Crystal	Symmetry	Theory	Calculated band gap [eV]
Zr2NiP	P21/m	AM05	0.0